PET-OMat-S+D3(BJ) (machine-learned potential) run on tetragonal In4SbAs2P (No. 111) finished: E_f = -0.11 eV per atom
revTPSS run on phase III KNO3 (remark: doubtful: it includes the strain energy of another functional's geometry) finished: E_f = -0.93 eV per atom; vs expt.: KNO3 (Pnma): formation enthalpy -492.5 kJ/mol, or -1.021 eV/atom (298 K)
SevenNet-l3i5 (machine-learned potential) run on rhombohedral AuInO2 (No. 166) finished: E_f = -0.99 eV per atom
DFT (PBEsol) run on monoclinic InAlO3 (No. 8) finished: E_f = -2.20 eV per atom
DFT (PBEsol) run on rhombohedral PbSiGe2 (No. 160) finished: E_f = 0.23 eV per atom
PET-OMat-S (machine-learned potential) run on tetragonal Ta2RuCo (No. 123) (remark: not the ground state) finished: E_f = -0.21 eV per atom
DFT (PBE) run on trigonal Rh3Si2 (No. 164) (remark: doubtful: it includes the strain energy of another functional's geometry) finished: E_f = -0.75 eV per atom
SCAN run on hexagonal Hf2Ti2AlN3 (No. 194) (remark: doubtful: it includes the strain energy of another functional's geometry) finished: E_f = -1.58 eV per atom
SevenNet-0 (machine-learned potential) run on monoclinic Ir3Pd2Ni3Si4 (No. 6) finished: E_f = -0.60 eV per atom
PET-OMAD-S (machine-learned potential) run on rhombohedral Cd3Zn2S3Se2 (No. 160) finished: E_f = -0.65 eV per atom
DFT (PBEsol) run on CsCl-type KCl (remark: doubtful: it includes the strain energy of another functional's geometry) finished: E_f = -1.94 eV per atom; vs expt.: KCl (sylvite, Fm-3m): formation enthalpy -435.9 kJ/mol, or -2.259 eV/atom (298 K)
DFT (PBEsol) run on Sb2Te2Se, sheet finished: E_f = -0.10 eV per atom
SevenNet-0+D3(BJ) (machine-learned potential) run on Sb2SeSI2 (Pmc21) finished: E_f = -0.53 eV per atom
DFT (r2SCAN) run on vacancy-ordered double perovskite Rb2PtCl6 (No. 225) (remark: doubtful: it includes the strain energy of another functional's geometry) finished: E_f = -1.48 eV per atom; vs expt.: formation enthalpy -1245.6 kJ/mol, or -1.4344 eV/atom (298 K)
DFT (PBEsol) run on ZrAl2Ru3 (P-3m1) finished: E_f = -0.65 eV per atom
DFT (PBE) run on orthorhombic Ta2O5 (No. 65) (remark: doubtful: it includes the strain energy of another functional's geometry) finished: E_f = -2.80 eV per atom; vs expt.: Ta2O5 (β, orthorhombic): formation enthalpy -2047.3 kJ/mol, or -3.0313 eV/atom
vdW-DF-cx run on tetragonal La5Y3O8H8 (No. 115) (remark: doubtful: it includes the strain energy of another functional's geometry) finished: E_f = -2.39 eV per atom
r2SCAN+D3(BJ) run on Zr2Pt3S3Se7 (P3m1) finished: E_f = -0.93 eV per atom
PBE+D3(BJ) run on rhombohedral ZnSiO3 (No. 155) (remark: doubtful: it includes the strain energy of another functional's geometry) finished: E_f = -2.05 eV per atom; vs expt.: ZnSiO3 (phase not stated): formation enthalpy -1260 kJ/mol (298 K)
DFT (PBEsol) run on orthorhombic CaIrS2O (No. 63) (remark: doubtful: it includes the strain energy of another functional's geometry) finished: E_f = -1.16 eV per atom
PET-OMat-S (machine-learned potential) run on tetragonal Fe2PCl (No. 99), 2D sheet, layer number N = 1 (remark: doubtful: it includes the strain energy of another functional's geometry) finished: E_f = -0.15 eV per atom
MACE-MPA-0 (machine-learned potential) run on tetragonal HfZrGe2O8 (No. 82) finished: E_f = -2.73 eV per atom
DFT (r2SCAN) run on scheelite-type PbMoO4 finished: E_f = -1.98 eV per atom; vs expt.: formation enthalpy -1049 kJ/mol (tetragonal)
SevenNet-l3i5 (machine-learned potential) run on orthorhombic FePtNi2 (No. 47) finished: E_f = -0.10 eV per atom